Simulation summary

We ran HSE06 on the (010) surface of LaCoN3 in C2/m (8.0 Å film) and found that its calculated direct gap Eg,dir is 1.328 eV. We ran sX-LDA on Ti_Te (site 5 of 5) in In₇Te₁₀ in R32, No. 155 (site fraction 1/20) and found that its calculated maximum bandgap in the neighbourhood of the Fermi energy is 0.684 eV and its calculated energy of the lowest unoccupied state relative to the highest occupied state is 0.684 eV. We ran r2SCAN on Hf₃Rh₂Al₃ in P6̄2m, No. 189 and found that its DOS near EF (about ±0.4 eV) is 0.458 states/eV per atom. When Mg_Bi in Ca₂Bi₂Se₅ in P3̄m1, No. 164 (site fraction 1/8) is calculated with rVV10, the calculated maximum bandgap in the neighbourhood of the Fermi energy is 0.907 eV and the calculated energy of the lowest unoccupied state relative to the highest occupied state is 0.000 eV. We ran r2SCAN on Ti₄Ru in R3̄m, No. 166 and found that its E_form is -0.4 eV atom⁻¹. We ran PBEsol on the (101) surface of Hf3Si2 in P4/mbm (8.0 Å film) and found that its WF is 3.8 eV. When Niᵢ⁰ in Ir₃PtNi₄Si₈ in Pm, No. 6 (relative to the pure elements, supercell of 32 atoms) is calculated with PET-OMat-S (machine-learned potential), the E_f is 0.1 eV. When W₅MoAlNi in Pmm2, No. 25 is calculated with PBEsol, the mean atomic volume is 15 A^3/atom.